HSE06 + SOC run on ZnO/Cd0.1875Zn0.8125O on Cd0.1875Zn0.8125O(10−10) finished: ΔEc (second layer relative to the first layer) = -0.366 eV, computed band gap of the first layer = 2.36 eV, computed band gap of the second layer = 1.95 eV
HSE06 + SOC run on SiGe (90.625% Ge)/SiGe (28.125% Ge) heterojunction on Ge(110) finished: ΔEc (second layer relative to the first layer) = -0.253 eV, ΔEv (first layer relative to the second layer) = 0.352 eV, computed band gap of the first layer = 0.749 eV, computed band gap of the second layer = 0.848 eV
HSE06 + SOC run on AlGaN (37.5% Al)/InAlN (12.5% In) heterojunction on In0.125Al0.875N(0001) finished: ΔEc (second layer relative to the first layer) = 0.193 eV, computed band gap of the first layer = 4.01 eV, computed band gap of the second layer = 4.40 eV
HSE06 + SOC run on In0.3125Ga0.6875P0.5625Sb0.4375/In0.875Al0.125As0.1875P0.8125 on InP(001) finished: ΔEc (second layer relative to the first layer) = -0.162 eV, ΔEv (first layer relative to the second layer) = 0.622 eV, computed band gap of the first layer = 0.947 eV, computed band gap of the second layer = 1.41 eV
HSE06 + SOC run on GaAsP (37.5% P)/Al0.5Ga0.5As0.8125Sb0.1875 heterojunction on GaAs(001) finished: ΔEc (second layer relative to the first layer) = 0.0873 eV, ΔEv (first layer relative to the second layer) = -0.182 eV, computed band gap of the first layer = 1.62 eV, computed band gap of the second layer = 1.52 eV
HSE06 + SOC run on GaAsSb (12.5% Sb)/GaAs heterojunction on GaAs0.875Sb0.125(001) finished: ΔEc (second layer relative to the first layer) = 0.0496 eV, ΔEv (first layer relative to the second layer) = 0.121 eV, computed band gap of the first layer = 0.993 eV, computed band gap of the second layer = 1.16 eV
HSE06 + SOC run on In0.1875Al0.6875Ga0.125P0.0625Sb0.9375/InAsSb (25% Sb) heterojunction on InAs0.75Sb0.25(001) finished: ΔEc (second layer relative to the first layer) = -1.38 eV, ΔEv (first layer relative to the second layer) = 0.0468 eV, computed band gap of the first layer = 1.38 eV, computed band gap of the second layer = 0.0541 eV
HSE06 + SOC run on Ge/SiGe (43.75% Ge) heterojunction on Ge(110) finished: ΔEc (second layer relative to the first layer) = -0.186 eV, ΔEv (first layer relative to the second layer) = 0.345 eV, computed band gap of the first layer = 0.716 eV, computed band gap of the second layer = 0.875 eV
HSE06 + SOC run on GaN/In0.25Al0.375Ga0.375N on GaN(10−10) finished: ΔEc (second layer relative to the first layer) = -0.256 eV, computed band gap of the first layer = 3.22 eV, computed band gap of the second layer = 2.95 eV
HSE06 + SOC run on InGaAs (56.25% In)/In0.5625Al0.4375As0.4375P0.5625 heterojunction on InP(001) finished: ΔEc (second layer relative to the first layer) = 0.684 eV, ΔEv (first layer relative to the second layer) = 0.397 eV, computed band gap of the first layer = 0.601 eV, computed band gap of the second layer = 1.68 eV
a dielectric-dependent hybrid + SOC run on BaTi0.5Ge0.5O3/La0.5Bi0.5Ga0.25Sc0.75O3 on BaTi0.5Ge0.5O3(001) (remark: this method failed a lab check: barrier for electrons) finished: ΔEc (second layer relative to the first layer) = 0.345 eV
HSE06 + SOC run on In0.8125Ga0.1875As/In0.3125Al0.6875As0.5P0.5 on InP(001) finished: ΔEc (second layer relative to the first layer) = 0.782 eV, ΔEv (first layer relative to the second layer) = 0.471 eV, computed band gap of the first layer = 0.421 eV, computed band gap of the second layer = 1.67 eV